Simulation summary

cubic BaZrO3 (Pm-3m), point defect Si(O), dopant: Si, 16.7% by PBEsol+SOC → theoretical occupied-unoccupied gap 0.000 eV
ZrBr2I2 (P-1), V substituting for Zr, 1 in 6 by HSE06+D3(BJ) → theoretical occupied-unoccupied gap 1.500 eV, total magnetic moment per cell 1 Bohr magnetons, largest local spin magnetic moment μ_spin 1.221 Bohr magnetons
orthorhombic Mg2PN3 (Cmc2_1), point defect Ti(Mg), 1 out of 12 by r²SCAN50 → theoretical occupied-unoccupied gap 5.779 eV, total magnetic moment per cell 2 Bohr magnetons, largest local spin magnetic moment μ_spin 1.448 Bohr magnetons
orthorhombic BeB2C2 (Pmmn), point defect Al(B) (site 3 of 3), 1 out of 16 by DFT-r2SCAN → theoretical occupied-unoccupied gap 0.000 eV
orthorhombic ordered Ge0.75Si0.25 (Pmm2), point defect In(Ge) (next to 4 Ge), 1 out of 24 by DFT (LDA) → theoretical occupied-unoccupied gap 0.000 eV
scheelite ScVO4, point defect Va(O)⁰, calculated in a cell of 24 atoms by DFT-HSE06 → theoretical occupied-unoccupied gap 2.510 eV, total magnetic moment per cell 2 Bohr magnetons, largest local spin magnetic moment μ_spin 0.825 Bohr magnetons
stannite-type Cu2CdSnSe4, point defect Ir(Cu), 1 out of 8 by TASK (remark: doubtful: the moment doesn't fit the electron count, so bands are partly filled on this k-mesh) → theoretical occupied-unoccupied gap 0.000 eV
monoclinic Si6Ge5S (Pm), middle pair by DFT (LDA) → theoretical occupied-unoccupied gap 0.000 eV